DFT results

## titanium aluminide (TiAl) [P4/mmm], argon hopping between interstitial positions
r2SCAN+rVV10 on rescaled r2SCAN geometries results
remark: not checked against measurements; run without spin, though r2SCAN would give the crystal moments; reaching this path from the most stable site may cost more
diffusion barrier in the (001) plane without zero-point correction: 1.20 eV
activation energy for migration in the (001) plane including r2SCAN zero-point energy: 1.18 eV